Simulation summary

| compound | space group | case | functional | remark | vacuum work function [eV] |
|---|---|---|---|---|---|
| tetragonal PdAu<sub>4</sub>Ag<sub>4</sub> | I4/mmm, #139 | (001) surface plane, film thickness 4.0 Å | optPBE-vdW | - | 5.1 |
| ScHfCo2 | P4/mmm | (110) surface, 6.6 Å film | HSE | - | 4.3 |
| tetragonal IrCuZnGa | I-4m2, #119 | (100) surface plane, film thickness 7.6 Å | r2SCAN+SOC | - | 4.5 |
| La2Ir | P-3m1 | (10-10) surface, 10.9 Å film | r²SCAN | - | 2.5 |
| tetragonal CoPtNi<sub>2</sub>Al<sub>2</sub> | P4mm, #99 | (110) surface plane, film thickness 6.0 Å | r²SCAN | doubtful | 4.9 |
| monoclinic Au<sub>3</sub>Ag<sub>2</sub>In<sub>2</sub> | C2/m, #12 | (100) surface plane, film thickness 17.7 Å | BEEF-vdW | - | 4.5 |
| Au3In3Sn2 | Pmm2 | (110) surface, 7.1 Å film | HSE | - | 4.3 |
| monoclinic La<sub>3</sub>InSn<sub>3</sub> | C2/m, #12 | (100) surface plane, film thickness 11.4 Å | HSE | - | 3.1 |
| tetragonal Sc<sub>4</sub>ZrCu<sub>5</sub> | P4/mmm, #123 | (101) surface plane, film thickness 12.6 Å | r²SCAN | - | 3.6 |
| monoclinic TaNb<sub>2</sub>Al<sub>9</sub> | C2/m, #12 | (110) surface plane, film thickness 10.5 Å | r²SCAN | - | 4.0 |
| orthorhombic NbRhNi<sub>2</sub> | Pmmn, #59 | (001) surface plane, film thickness 9.2 Å | SOGGA | - | 4.6 |
| rhombohedral La<sub>4</sub>ZnAl<sub>2</sub> | R-3m, #166 | (10-11) surface plane, film thickness 8.9 Å | rev-vdW-DF2 | - | 3.1 |